Computed values

Formula & Symmetry & Functional & Result \\
\hline
hexagonal Y$_{3}$RhAu$_{2}$Zn$_{3}$ & P$\bar{6}$2m, #189 & DFT (r2SCAN) & field gradient Vzz (Au) 10.9 ×10²¹ V/m²; field gradient's asymmetry (Au) 0.00 \\
hexagonal Ta$_{3}$AuC$_{2}$ & P6$_{3}$/mmc, #194 & DFT (r2SCAN) & field gradient Vzz (Au) -38.6 ×10²¹ V/m²; field gradient's asymmetry (Au) 0.00; quadrupole coupling size (Au) 511 MHz; highest NQR line (Au) 255 MHz \\